With RPBE//rev-vdW-DF2, we obtain for hydrogen loss from adsorbed CH₃CH₂CH₂CH₂ (CH₃CH₂CH₂CH₂* → CH₃CH₂CH₂CH* + H*) on the Si/Ti-terminated C54-TiSi₂(131) slab with bulk axes a < b < c a forward barrier Ea,fwd, referenced to the adsorbed reactant of 0.85 eV.

With rev-vdW-DF2, we obtain for an ordered monolayer of the silanetriol C6H3F5O3Si (O-H* + R-Si(OH)3 → O-Si(OH)2R* + H2O, R = pentafluorophenyl) on β-Si₃N₄(0001) surface with 6.0 OH/nm² and 6.0 NH/nm² (2 × 10¹⁴ molecules/cm², 1 per cell) (remark: this kind of calculation missed its lab check; such tilts were far too large; the silanes aren't cross-linked) a chain tilt angle from the surface normal of 58 °.

With one-shot HSE06 on r2SCAN+rVV10 orbitals and geometries, we obtain for an isolated slab with 6 metal-atom layers built from bulk ferroelectric Pca21 HfO₂ in the (111) orientation (polar c axis, 1 OH⁻ and 1 H⁺ on the positive and negative faces respectively, doping 2 La_Hf and 1 O vacancy per 45 Å², dopants at the positive-face surface cation layer) (remark: not checked against measurements; sensitive to the arrangement of H; the k-mesh can miss a band edge) an ionization energy (IE) of the surface toward which the polarization points of 6.24 eV, an ionization energy of the negative polar surface of 7.05 eV, an electron affinity E_vac − EC on the side with positive bound polarization charge of 0.83 eV, an electron affinity of the negative polar surface of 1.64 eV and a calculated VBM–CBM gap (counting any surface states) of 5.4 eV.

With HISS, we obtain for Ga on As's site near the interface of HfO2 on GaAs(110) (5.2 Å into the GaAs from interface 1, the upper (110) face of GaAs against HfO2, at a site bonded to 4 Ga, Fermi level at the VBM of GaAs, against α-Ga and grey As) (remark: one site in one model; a hybrid's energy for a metal is a doubtful reference; not checked against measurements) an E^f (q = +1) of 2.58 eV, an E^f (q = 0) of 2.73 eV, an E^f (q = -1) of 3.43 eV and an E^f (q = -2) of 4.23 eV.

Calculations on ZnO:As (P63mc, [As] = 1.2×10²¹ cm⁻³, 2.78% of Zn sites) (periodic charge-neutral dopants, lattice of the undoped crystal from r2SCAN, site point group m, no spin-orbit coupling) with HSE06 on r2SCAN geometries (remark: not checked against measurements; another form is close in energy, and other methods may prefer it) yield a ΔEV on doping (host-core aligned) of -0.003 eV, a band-unfolding weight of the VBM state of 80 %, an As share of the VB edge of 0.1 %, a shift of the conduction band minimum on doping, referenced to the host atomic cores of 0.115 eV, a band-unfolding weight of the CBM state of 84 % and a CBM weight on As of 4.9 %.

Calculations on vacancy-mediated migration of germanium in cubic hafnium(III) nitride in Fm3̄m (occupying the N lattice site, associated with a missing N atom) with optB86b-vdW on r2SCAN geometries (remark: the same calculation in r2SCAN missed its lab check) yield a Q at fixed vacancy concentration of 3.41 eV.

Calculations on a Ga atom (in GaHO; bonded to O, and to 3 O of the surface) of the adsorbed product of the step O-H* + O-Ga(OH)2* → (O)2Ga(OH)* + H2O (earlier: GaMe3 binds at O-H and loses Me as CH4, then H2O replaces the grafted group's Me with OH, releasing CH4 (twice)) on hydroxylated m-HfO₂(1̄11) with terminal and bridging OH coverages of 2.3 and 2.3 nm⁻² (at a coverage of 0.76/nm²) with r2SCAN ΔSCF on r2SCAN+rVV10 geometries (remark: not checked against measurements; the product may have lower forms) yield a Ga 2p3/2 XPS chemical shift vs. Ga bonded to 3 C in gas-phase TMGa of -0.23 eV, an initial-state Ga 2p3/2 chemical shift relative to Ga bonded to 3 C in gaseous trimethylgallium (GaMe3) of 0.69 eV and a final-state (screening) contribution to the Ga 2p3/2 core-level shift relative to Ga bonded to 3 C in gaseous GaMe3 of -0.92 eV.

With BEEF-vdW on rev-vdW-DF2 geometries, we obtain for an ordered monolayer of the thiol C6HF5S (R-SH → RS* + H*, R = pentafluorophenyl, H* on a surface anion) on clean GaN(101̄0) surface (3.04 × 10¹⁴ molecules/cm², 1 per cell) (remark: not checked against measurements) a grafting energy per molecule from the vapour onto the ungrafted surface (favourable when negative) of -2.77 eV.

Calculations on a technetium substitutional on titanium in tetragonal strontium titanium oxide in I4/mcm (spin magnetic moments of 1 and 2 μB in charge states +2 and +1, respectively) with DD-r2SCAN + one-dimensional multiphonon theory with HSE06 coupling (remark: depends on the cell's size; may include a distortion of the host itself; from an extrapolated curve; depends on where the coupling is taken; such values missed their lab check badly, and real capture can be far faster) yield a direct MPE hole capture cross section at 300 K (initial charge +1) of 9.2e-18 cm².

Calculations on a cobalt substitutional on yttrium in trigonal yttrium oxide fluoride with HSE06 (remark: this charge state isn't settled) yield a nearest-neighbour Co–O distance, charge state +3 of 1.83 angstrom and a magnitude of the Co displacement from its lattice site for defect charge +3 of 0.72 angstrom.

Calculations on the reaction Rh(cod)(Cp)* + O* → Rh(cyclo[CCHCHCHCH])(cod)* + OH* on Rh(100) (cod: 1,5-cyclooctadiene) with harmonic transition-state theory on r2SCAN+rVV10//rev-vdW-DF2 (remark: the same calculation in rev-vdW-DF2 missed its lab check on barriers) yield a log10 of the forward reaction rate per site in s⁻¹ at unit coverages and 200 °C of 4.4, a log10 of the forward reaction rate per site in s⁻¹ at unit coverages and 300 °C of 5.8 and a log10 of the forward reaction rate per site in s⁻¹ at unit coverages and 400 °C of 6.8.

With TASK on r2SCAN+rVV10 geometries, we obtain for an orthorhombic (Pca2_1) Hf₀.₅Zr₀.₅O₂(001) ferroelectric capacitor with W(110) electrodes at zero bias (8 cation planes thick, ordered alloy, bcc W strained to fit the film, abrupt single-domain model, polarization counted from cubic fluorite, with Ti in place of all the outermost cations at its top interface, at the top electrode) (remark: the same calculation in r2SCAN+rVV10 missed its lab check; includes any change in the interface's bonding) an electron barrier change ΔΦn upon polarization switching (away from the electrode minus toward it) of -0.43 eV.